Ba2AgO2Cl (R-3m), (10-11) surface plane
functional: r2SCAN meta-GGA
surface energy per unit area: 0.6 J/m²

Sc2Au (Pnma), (201) surface plane
functional: r2SCAN meta-GGA
surface energy per unit area: 1.5 J/m²

Ba2CuO2I (R-3m), (10-17) surface plane
functional: r2SCAN+rVV10
surface energy per unit area: 0.5 J/m²

Ca2Ir2Zn (Immm), (001) surface plane
functional: r2SCAN meta-GGA
surface energy per unit area: 0.9 J/m²

LiRhIn2 (Fm-3m), (331) surface plane
functional: r2SCAN+rVV10
surface energy per unit area: 1.2 J/m²

LaRhIn2 (Cmcm), (010) surface plane
functional: r2SCAN+rVV10
surface energy per unit area: 1.1 J/m²

Pa3Al (I4/mmm), (001) surface plane
functional: r2SCAN+rVV10
surface energy per unit area: 2.0 J/m²